Calculated properties

Task: estimate the r2SCAN result for N on O's site next to interstitial F in alpha-quartz SiO2 (P3221) (charge 0, C1 symmetry, local vibrational mode: the only one, shared by the defect's N and F, in a phonon gap) (remark: its lab check passed, but had no case like this).
Answer: harmonic wavenumber 979 cm-1, harmonic wavenumber (¹⁵N in place of ¹⁴N at the defect's N) 961 cm-1 and harmonic wavenumber (³⁰Si in place of ²⁸Si at a Si 1.71 Å from the defect's N) 978 cm-1

Q: What does PBEsol give for the band of the bend of OH bonded to Al (mixed with the torsion of OH2 bonded to Al; the higher in wavenumber of 2 such; 5 modes per cell) on AlN(0001), with OH on three in four of the top Al atoms and H2O on the rest (1.0 nm² cell) (remark: the slab has an unscreened polarization field)?
A: The harmonic wavenumber (intensity-weighted mean) is 946 cm-1.

Q: What does rev-vdW-DF2 give for the band of the rock of CH3 bonded to N (the 4th highest in wavenumber of 4 such; one mode per cell) at the reacting site after the step N-H* + SiMe3(NMe2) → N-SiMe2(NMe2)* + CH4 on β-Si3N4(0001) with NH2 and NH coverages of 6.0 and 6.0 nm⁻² (1.5 nm² cell) (remark: such values missed their lab check in r2SCAN+rVV10; the product may have lower forms)?
A: The harmonic wavenumber is 1046 cm-1.

Task: estimate the PBEsol result for the band of the bend of OH bonded to two Al (the 2nd highest in wavenumber of 3 such; one mode per cell) at the reacting site before the step O-H* + HfCl4 → O-HfCl3* + HCl on hydroxylated (0001) surface of α-Al2O3 at a bridging OH coverage of 15.3 nm⁻² (1.4 nm² cell) (remark: such values missed their lab check in r2SCAN+rVV10; less sure, as it couples to atoms that were held).
Answer: harmonic wavenumber 782 cm-1

Q: What does PBEsol at r2SCAN's lattice give for Ti on Hf's site next to interstitial N in monoclinic HfO2 (P21/c) (charge +1, C1 symmetry, local vibrational mode: the only one) (remark: its lab check passed, but had no case like this)?
A: The harmonic wavenumber is 904 cm-1.

Task: estimate the ωB97X-D3(BJ) result for gaseous Si(OH) (name: hydroxosilicon).
Answer: harmonic wavenumber (mode 1 of 3 in ascending order) 768 cm-1, harmonic wavenumber (mode 2 of 3 in ascending order) 887 cm-1 and harmonic wavenumber (mode 3 of 3 in ascending order) 3866 cm-1

Task: estimate the ωB97X-D3(BJ) result for gaseous MoOCl2⁺ (doublet, cation of: dichlorooxomolybdenum).
Answer: harmonic wavenumber (mode 1 of 6 in ascending order) 102 cm-1, harmonic wavenumber (mode 2 of 6 in ascending order) 171 cm-1, harmonic wavenumber (mode 3 of 6 in ascending order) 252 cm-1, harmonic wavenumber (mode 4 of 6 in ascending order) 483 cm-1, harmonic wavenumber (mode 5 of 6 in ascending order) 528 cm-1 and harmonic wavenumber (mode 6 of 6 in ascending order) 1165 cm-1

Task: estimate the HSE06 at r2SCAN's lattice result for a N_{Si}-O_{i} pair in diamond cubic Si (Fd-3m, cubic) (charge +1, Cs symmetry, local vibrational mode: the 3rd highest of 3).
Answer: harmonic wavenumber (64-site cell, one k-point) 572 cm-1

Task: estimate the ωB97X-D3(BJ) result for gaseous P(O)H2⁺ (singlet, cation of: dihydridooxophosphorus).
Answer: harmonic wavenumber (mode 1 of 6 in ascending order) 748 cm-1, harmonic wavenumber (mode 2 of 6 in ascending order) 792 cm-1, harmonic wavenumber (mode 3 of 6 in ascending order) 1126 cm-1, harmonic wavenumber (mode 4 of 6 in ascending order) 1405 cm-1, harmonic wavenumber (mode 5 of 6 in ascending order) 2464 cm-1 and harmonic wavenumber (mode 6 of 6 in ascending order) 2529 cm-1

Task: estimate the ωB97X-D3(BJ) result for gaseous ReOF⁻ (doublet, anion of: fluorooxorhenium).
Answer: harmonic wavenumber (mode 1 of 4 in ascending order) 86 cm-1, harmonic wavenumber (mode 2 of 4 in ascending order) 89 cm-1, harmonic wavenumber (mode 3 of 4 in ascending order) 586 cm-1 and harmonic wavenumber (mode 4 of 4 in ascending order) 1037 cm-1

Q: What does r2SCAN+rVV10 give for the band of the bend of H bonded to two Si (the lower in wavenumber of 2 such; one mode per cell) at the reacting site after the step Cl* + H* → HCl(g) (with both atoms from the first of two neighbouring top atoms that aren't dimerised (SiH-Cl and SiH-H); each site atom also has an outer H) on otherwise H-covered Ge(001)-2×1, with its top layer of Si (2.6 nm² cell) (remark: the product may have lower forms)?
A: The harmonic wavenumber is 565 cm-1 and the harmonic wavenumber with D in place of H is 400 cm-1.

Task: estimate the PBEsol result for the band of the rock of CH3 bonded to Si (mixed with the motion of the slab's own bonds; the higher in wavenumber of 2 such; 3 modes per cell) at the reacting site after the step C-H* + SiMe3(NMe2) → C-SiMe3* + HNMe2 on diamond (111) slab with every top-layer C capped by a single H (0.9 nm² cell) (remark: the product may have lower forms; less sure, as it couples to atoms that were held).
Answer: harmonic wavenumber (intensity-weighted mean) 820 cm-1

Task: estimate the HSE06 at r2SCAN's lattice result for interstitial O next to interstitial O in 4H-SiC (P63mc) (4H polytype, charge 0, Cs symmetry, local vibrational mode: the 3rd highest of 4, mostly of atoms other than the defect's O and O) (remark: may lie within the host's longitudinal optical band).
Answer: harmonic wavenumber 1005 cm-1

Task: estimate the r2SCAN result for a V_{In}-H_{i} pair in bixbyite In2O3 (charge -2, C1 symmetry, local vibrational mode: the 2nd highest of 3, a bend or wag of H across its bond to O).
Answer: harmonic wavenumber 983 cm-1, harmonic wavenumber (D in place of the defect's H) 715 cm-1 and harmonic wavenumber (¹⁸O in place of ¹⁶O at an O 0.99 Å from the defect's H) 981 cm-1

Task: estimate the r2SCAN result for an As_{Te}-H_{i} pair in cubic CdTe (charge 0, C3v symmetry, local vibrational mode: the 2nd highest of 3, a bend or wag of H across its bond to As, 2-fold degenerate).
Answer: harmonic wavenumber 426 cm-1, harmonic wavenumber (64-site cell, one k-point) 441 cm-1 and harmonic wavenumber (D in place of the defect's H) 307 cm-1

Task: estimate the rev-vdW-DF2 result for the band of the antisymmetric deformation of SiH3 bonded to Si (4 modes per cell) at the reacting site after the step Si2H6(g) → SiH3* + SiH3* (at the two atoms of one dimer (bare Si and bare Si)) on H/Si0.5Ge0.5(001)-(2×1) (covered except at the reacting site) (2.5 nm² cell) (remark: the product may have lower forms).
Answer: harmonic wavenumber (intensity-weighted mean) 904 cm-1

Q: What does r2SCAN give for a Si_{Zr}-H_{i} pair in m-ZrO2 (charge +1, C1 symmetry, local vibrational mode: the 2nd highest of 6, a bend or wag of H across its bond to O)?
A: The harmonic wavenumber is 1082 cm-1 and the harmonic wavenumber (¹⁸O in place of ¹⁶O at an O 0.99 Å from the defect's H) is 1080 cm-1.

Task: estimate the r2SCAN result for P_{Ga} in zincblende GaP (F-43m, cubic) (charge +2, Td symmetry, local vibrational mode: the only one found about its light atoms, 3-fold degenerate) (remark: further local modes may be missing; may lie within the host's longitudinal optical band).
Answer: harmonic wavenumber 421 cm-1 and harmonic wavenumber (64-site cell, one k-point) 417 cm-1

Task: estimate the ωB97X-D3(BJ) result for gaseous AsFBr⁺ (singlet, cation of: bromofluoroarsenic).
Answer: harmonic wavenumber (mode 1 of 3 in ascending order) 221 cm-1, harmonic wavenumber (mode 2 of 3 in ascending order) 398 cm-1 and harmonic wavenumber (mode 3 of 3 in ascending order) 799 cm-1

Task: estimate the r2SCAN+rVV10 result for the band of the antisymmetric C-H stretch of CH3 bonded to N (the lower in wavenumber of 2 such; 4 modes per cell) at the reacting site after the step Hf(NMe2)4 → Hf(NMe2)3* + NMe2* on uncovered (0001) face of ruthenium (1.0 nm² cell) (remark: such values missed their lab check in r2SCAN+rVV10; the product may have lower forms).
Answer: harmonic wavenumber (intensity-weighted mean) 2950 cm-1, anharmonic wavenumber (Morse estimate) 2812 cm-1 and harmonic wavenumber with D in place of H 2181 cm-1

Q: What does ωB97X-D3(BJ) give for gaseous CH2⁺ (doublet, cation of: methylene)?
A: The harmonic wavenumber (mode 1 of 3 in ascending order) is 942 cm-1, the harmonic wavenumber (mode 2 of 3 in ascending order) is 3000 cm-1 and the harmonic wavenumber (mode 3 of 3 in ascending order) is 3246 cm-1.

Task: estimate the HSE06 result for a H_{i}-H_{i} pair in 2H-MoS2 (2H polytype, at the measured lattice, charge 0, Ci symmetry, local vibrational mode: the 3rd highest of 4, mainly a rattling of the whole H2 molecule).
Answer: harmonic wavenumber 640 cm-1

Q: What does r2SCAN give for a H_{i}-O_{i} pair in β-Ga2O3 (C2/m, monoclinic) (charge -1, C1 but nearly Cs symmetry, local vibrational mode: the highest of 5, mainly a stretch of O-H) (remark: rough, as the stretch pulls hard on its neighbours)?
A: The harmonic wavenumber is 2929 cm-1, the harmonic wavenumber (D in place of the defect's H) is 2140 cm-1 and the harmonic wavenumber (¹⁸O in place of ¹⁶O at the defect's O) is 2919 cm-1.

Task: estimate the PBEsol result for the band of the antisymmetric Si-H stretch of SiH2 bonded to two Si (one mode per cell) at the reacting site after the step Si2H6(g) → Si2H5* + H* (at the two atoms of one dimer (bare Si and bare Si)) on clean Si0.25Ge0.75(001)-2×1 (2.5 nm² cell) (remark: the product may have lower forms).
Answer: harmonic wavenumber 2129 cm-1

Task: estimate the rev-vdW-DF2 result for the band of the wag of H bonded to two Ga (one mode per cell) at the reacting site after the step H2O(g) → OH* + H* (at an adatom and the nearest rest atom (bare Ga and bare Ga)) on clean GaN(0001)-2×2 with Ga adatoms (1.0 nm² cell) (remark: the product may have lower forms).
Answer: harmonic wavenumber 581 cm-1

Task: estimate the ωB97X-D3(BJ) result for gaseous SbFCl2 (name: dichlorofluoroantimony).
Answer: harmonic wavenumber (mode 1 of 6 in ascending order) 130 cm-1, harmonic wavenumber (mode 2 of 6 in ascending order) 170 cm-1, harmonic wavenumber (mode 3 of 6 in ascending order) 191 cm-1, harmonic wavenumber (mode 4 of 6 in ascending order) 384 cm-1, harmonic wavenumber (mode 5 of 6 in ascending order) 401 cm-1 and harmonic wavenumber (mode 6 of 6 in ascending order) 641 cm-1